Calculated properties

BiS2(100) slab [P21], top layer S, then S and BiS, from the bulk band edges | r²SCAN+rVV10 | IP: 5.75 eV
Ti0.25V0.75Al3 [I4/mmm], random-alloy phase | r2SCAN meta-GGA | E_f: -0.35 eV atom⁻¹
Cr3C [Pnma], dilute O solute on C's site | r2SCAN meta-GGA | heat of solution ΔH_sol at the solubility limit: 3.45 eV | solute-induced volume change: 3.2 Å³ per solute atom
beta-TeO3, substitutional Sb on the Te site | r²SCAN with HSE06 band edges (remark: further charges may be stable) | charge-state transition level (0/-) referenced to the VBM: 1.03 eV | charge-state transition level (0/-) under the CBM: 1.90 eV
HfS3(130) slab [Cmcm], top layer S, then S (out of HfS), Hf (out of HfS), S and S | r²SCAN+rVV10 | surface energy γ: 0.41 J/m²
BaZn2O3(011) slab [Immm], top layer half a plane of Ba, then O, from the bulk band edges | r2SCAN meta-GGA | conduction band minimum below the vacuum level: 1.01 eV
Bi2TiO5(100) slab [Pnma], top layer O, then O and Bi, from the bulk band edges | r2SCAN meta-GGA | IP: 6.20 eV
InGaZnO4 [P2/m], W on In's site next to interstitial F, an ordered alloy | HSE06 hybrid DFT (remark: W_In(+3) may not be converged; F_i can rearrange into a lower defect) | association energy ((W_{In}–F_{i})^{••} formed from W_{In}^{•••} + F_{i}′, positive if bound): 1.46 eV
Ca5Ge3O11 [P-1], antisite Ca on the Ge sublattice, Wyckoff position 2i (0.45, 0.43, 0.27) | r²SCAN with HSE06 band edges (remark: further charges may be stable) | free-to-bound emission linewidth at 300 K (electron capture in charge state -1): 0.70 eV
wurtzite ZnO, pair made of an O-site vacancy and substitutional Cu on the Zn site | HSE06 hybrid DFT | association energy ((Cu_{Zn}–V_{O})^{••} formed from Cu_{Zn}^{×} + V_{O}^{••}, positive if bound): 0.60 eV | association energy ((Cu_{Zn}–V_{O})^{•} formed from Cu_{Zn}^{×} + V_{O}^{•}, positive if bound): 0.90 eV | association energy ((Cu_{Zn}–V_{O})′ formed from Cu_{Zn}^{×} + V_{O}^{×} + e⁻, positive if bound): 0.92 eV
MnSi4P4(001) slab [P1], top layer P, then Si, P and Mn | r2SCAN meta-GGA | E_vac − EF: 5.11 eV
3R-WSe2 [R3m], Mo on W's site, in the growth that favours it most | r²SCAN+rVV10 with HSE06 band edges (remark: further charges may be stable) | energy of defect formation with the Fermi level at the gap centre: 0.01 eV